First-principles data

monoclinic La2OS2 in #14 | r²SCAN | average La vibrational frequency ω_av 122 cm^-1 | average O vibrational frequency ω_av 339 cm^-1 | average S vibrational frequency ω_av 207 cm^-1
monoclinic lead thiocyanate (Pb(SCN)2) in #15 | r2SCAN+rVV10 | average Pb vibrational frequency ω_av 60 cm^-1 | average C vibrational frequency ω_av 745 cm^-1 | average N vibrational frequency ω_av 538 cm^-1 | average S vibrational frequency ω_av 230 cm^-1
orthorhombic cadmium germanium nitride (CdGeN2) in #33 | r²SCAN | average Cd vibrational frequency ω_av 127 cm^-1 | average Ge vibrational frequency ω_av 275 cm^-1 | average N vibrational frequency ω_av 561 cm^-1
CdVO3Cl in Pnma | r²SCAN | average Cd vibrational frequency ω_av 113 cm^-1 | average V vibrational frequency ω_av 387 cm^-1 | average O vibrational frequency ω_av 432 cm^-1 | average Cl vibrational frequency ω_av 162 cm^-1
orthorhombic NbPd2 in #71 | r²SCAN | average Nb vibrational frequency ω_av 163 cm^-1 | average Pd vibrational frequency ω_av 146 cm^-1
orthorhombic zirconium disilicide (ZrSi2) in #63 | r²SCAN | average Zr vibrational frequency ω_av 194 cm^-1 | average Si vibrational frequency ω_av 289 cm^-1
rhombohedral In3S8TiY3 in #166 | r2SCAN+rVV10 | centroid of the phonon DOS 169 cm^-1 | Debye temperature from the mean phonon frequency 324 K | largest gap in the phonon spectrum 17 cm^-1 | zero-point energy (ZPE) 31.4 meV/atom | constant-volume specific heat capacity at 298 K 0.382 kJ/(kg K)
orthorhombic CaMoO3 | r2SCAN+U | average Ca vibrational frequency ω_av 205 cm^-1 | average Mo vibrational frequency ω_av 248 cm^-1 | average O vibrational frequency ω_av 414 cm^-1
Cu2CdSnTe2Se2 in Fmm2 | r2SCAN+rVV10 | average Cu vibrational frequency ω_av 118 cm^-1 | average Cd vibrational frequency ω_av 96 cm^-1 | average Sn vibrational frequency ω_av 132 cm^-1 | average Te vibrational frequency ω_av 116 cm^-1 | average Se vibrational frequency ω_av 147 cm^-1
Be2(BO3)F in R-3c | r²SCAN | average Be vibrational frequency ω_av 700 cm^-1 | average B vibrational frequency ω_av 940 cm^-1 | average O vibrational frequency ω_av 584 cm^-1 | average F vibrational frequency ω_av 306 cm^-1
trigonal F9Ir2Ni in #150 | r2SCAN+U | average Ni vibrational frequency ω_av 186 cm^-1 | average Ir vibrational frequency ω_av 191 cm^-1 | average F vibrational frequency ω_av 327 cm^-1
monoclinic FeSe4V2 in #8 | r²SCAN | average Fe vibrational frequency ω_av 156 cm^-1 | average V vibrational frequency ω_av 195 cm^-1 | average Se vibrational frequency ω_av 156 cm^-1
tetragonal AgLaOSe in #129 | r²SCAN | average Ag vibrational frequency ω_av 76 cm^-1 | average La vibrational frequency ω_av 130 cm^-1 | average O vibrational frequency ω_av 361 cm^-1 | average Se vibrational frequency ω_av 125 cm^-1
BaGa4Sb2O12 in I4/m | r²SCAN | average Ba vibrational frequency ω_av 77 cm^-1 | average Ga vibrational frequency ω_av 239 cm^-1 | average Sb vibrational frequency ω_av 246 cm^-1 | average O vibrational frequency ω_av 476 cm^-1
trigonal CsKNaSb in #164 | r2SCAN+rVV10 | average Cs vibrational frequency ω_av 55 cm^-1 | average K vibrational frequency ω_av 99 cm^-1 | average Na vibrational frequency ω_av 129 cm^-1 | average Sb vibrational frequency ω_av 74 cm^-1
monoclinic gold monosulfide (AuS) in #12 | r2SCAN+rVV10 | average Au vibrational frequency ω_av 95 cm^-1 | average S vibrational frequency ω_av 295 cm^-1